1. InGaZnO4 (amorphous, low density, 5.53 g/cm³), Ga atom (bonded to 4 O; 2.88 Å from the defect) at an O vacancy (charge 0; the missing O was bonded to 2 In and 1 Ga; nearest metals In at 1.9 Å, In at 2.0 Å, Ga at 2.9 Å, Zn at 3.9 Å and Zn at 4.0 Å): r2SCAN (remark: not checked against measurements; a learned potential made the glass; with the core hole its sign may differ) initial-state chemical shift of the Ga 1s binding energy from its mean in the defect-free film 0.21 eV, defect-induced initial-state shift in the Ga 1s binding energy of the same atom 0.00 eV